Computed values

crystal & space group & case & functional & ρph(300 K) in the ab plane [uOhm cm] & 300 K lattice-scattering resistivity along c [uOhm cm] & e-ph coupling constant & electron mean free path λ (300 K) [nm] \\
\hline
BaPdNiGa & R3m & - & r2SCAN & 20.47 & 136.3 & 0.521 & 5.739 \\
Hf₂TaCN & R3m & at the lattice parameters of Hf₂ZrCN & PBEsol & 52.65 & 33.09 & 0.373 & 6.301 \\
BaAuIn₂Ge & I4mm & at the lattice parameters of BaAuAl₂Ge & PBEsol & 14.85 & 46.21 & 0.312 & 12.36 \\
Zr₄InGeN₂ & P-6m2 & - & r2SCAN & 29.88 & 79.28 & 0.539 & 4.693 \\
HfNbBN & R3m & - & r2SCAN & 29.79 & 32.21 & 0.803 & 3.653 \\
YMgAl & P-62m & - & r2SCAN & 66.78 & 70.30 & 0.547 & 3.793 \\
Sc3ZnGa3Ge2 & P-62m & - & r2SCAN & 46.81 & 48.48 & 0.384 & 5.262 \\
WRu₃ & P6₃/mmc & - & PBEsol & 31.45 & 15.37 & 0.711 & 3.773 \\